Simulation summary

Compound & Space group & Functional & Result \\
\hline
Mg2Cu3Ge2 & C2/m, #12 & r2SCAN meta-GGA & electrons per atom (filled shells, Cu 3d) 9.8; band centre from the Fermi level (filled shells, Cu 3d) -3.60 eV; electrons per atom (filled shells, Ge 4s) 1.7; band centre from the Fermi level (filled shells, Ge 4s) -9.01 eV; electrons per atom (filled shells, Ge 4p) 3.8; band centre from the Fermi level (filled shells, Ge 4p) -3.61 eV \\
Ba3Bi2O8 & R-3m, #166 & r2SCAN meta-GGA & electrons per atom (filled shells, Ba 5p) 5.9; band centre from the valence band top (filled shells, Ba 5p) -10.25 eV; electrons per atom (filled shells, Bi 6s) 0.9; band centre from the valence band top (filled shells, Bi 6s) -7.61 eV; electrons per atom (filled shells, Bi 6p) 1.2; band centre from the valence band top (filled shells, Bi 6p) -2.81 eV \\
La2Ni3PdSb4 & P-4m2, #115 & r2SCAN meta-GGA & electrons per atom (filled shells, Pd 4d) 9.3; band centre from the Fermi level (filled shells, Pd 4d) -3.47 eV; electrons per atom (filled shells, Sb 5s) 1.6; band centre from the Fermi level (filled shells, Sb 5s) -10.00 eV; electrons per atom (filled shells, Sb 5p) 3.5; band centre from the Fermi level (filled shells, Sb 5p) -3.68 eV \\
Nb4SbS8 & P6_3/mmc, #194 & r2SCAN meta-GGA & electrons per atom (filled shells, Nb 4d) 4.1; electrons per atom (filled shells, Sb 5s) 1.9; band centre from the Fermi level (filled shells, Sb 5s) -8.78 eV; electrons per atom (filled shells, Sb 5p) 2.2; electrons per atom (filled shells, S 3p) 4.4; band centre from the Fermi level (filled shells, S 3p) -3.72 eV \\
CsTl2FeF6 & P2_1/c, #14 & r2SCAN+U & electrons per atom (filled shells, Fe 3d) 5.5; band centre from the valence band top (filled shells, Fe 3d) -5.47 eV; electrons per atom (filled shells, F 2p) 5.7; band centre from the valence band top (filled shells, F 2p) -2.53 eV \\
UPu2N4 & Pbam & r2SCAN meta-GGA & electrons per atom (filled shells, Pu 5f) 5.1; band centre from the Fermi level (filled shells, Pu 5f) -1.42 eV; electrons per atom (filled shells, N 2p) 3.7; band centre from the Fermi level (filled shells, N 2p) -3.50 eV \\
Ni2Rh4IrPt & P4/mmm, #123 & r2SCAN meta-GGA & electrons per atom (filled shells, Pt 5d) 8.9; band centre from the Fermi level (filled shells, Pt 5d) -3.95 eV \\
V2FeRh3 & Cmmm & r2SCAN meta-GGA & electrons per atom (filled shells, V 3d) 3.8; band centre from the Fermi level (filled shells, V 3d) -2.29 eV; electrons per atom (filled shells, Fe 3d) 6.5; band centre from the Fermi level (filled shells, Fe 3d) -3.22 eV; electrons per atom (filled shells, Rh 4d) 8.3; band centre from the Fermi level (filled shells, Rh 4d) -3.19 eV \\
ZnInMoO4 & Imma & r2SCAN+U & electrons per atom (filled shells, Zn 3d) 9.9; band centre from the valence band top (filled shells, Zn 3d) -5.34 eV; electrons per atom (filled shells, In 5s) 0.5; band centre from the valence band top (filled shells, In 5s) -5.80 eV; electrons per atom (filled shells, In 5p) 0.7; band centre from the valence band top (filled shells, In 5p) -4.52 eV \\
YMg4Co & Pmma, #51 & r2SCAN meta-GGA & electrons per atom (filled shells, Y 4d) 2.6; band centre from the Fermi level (filled shells, Y 4d) -1.26 eV; electrons per atom (filled shells, Co 3d) 8.1; band centre from the Fermi level (filled shells, Co 3d) -1.74 eV \\
K3Ac3HfS8 & R-3m, #166 & r2SCAN+rVV10 & electrons per atom (filled shells, K 3p) 6.0; band centre from the valence band top (filled shells, K 3p) -12.42 eV; electrons per atom (filled shells, Ac 6d) 1.7; electrons per atom (filled shells, Ac 5f) 0.5; band centre from the valence band top (filled shells, Ac 5f) -1.94 eV; electrons per atom (filled shells, Hf 5d) 2.5 \\
Sc6C2NS3 & C2/m, #12 & r2SCAN meta-GGA & electrons per atom (filled shells, S 3p) 4.8; band centre from the Fermi level (filled shells, S 3p) -4.73 eV \\